barium indium oxide (Ba$_{3}$In$_{2}$O$_{6}$) [I4/mmm, No. 139] by DFT (PBEsol) -> effective mass of electrons 0.31 m0
14H-carborundum [P3m1, No. 156] by DFT (PBE) -> effective mass of electrons 0.47 m0; vs observed: SiC (α, P63mc): electron mass 0.6 m_e (averaged effective mass)
Bi$_{2}$SbScTe$_{6}$ [R3m, No. 160], +2.4% equibiaxial strain in (0001), other strain components zero by DFT-LDA -> effective mass of electrons 0.24 m0
Mg6S5Se [P3m1], -2% biaxial strain in the (10-10) plane by DFT (PBEsol) -> effective mass of electrons 0.24 m0